Computed values

1. amorphous In-Ga-Zn-O (In:Ga:Zn = 5:1:6), O atom (bonded to 1 In, 1 Ga and 2 Zn; to 1 In and 3 Zn without the defect; 3.34 Å from the defect) at an O vacancy (charge +2; the missing O was bonded to 4 Zn; nearest metals Zn at 2.0 Å, Zn at 2.1 Å, Zn at 2.1 Å, Zn at 2.3 Å and Ga at 3.3 Å): HSE06 on r2SCAN geometries (remark: such values missed their lab check; a learned potential made the glass; the sign means little, as η is near 1) quadrupole coupling C_Q of ¹⁷O 2.51 MHz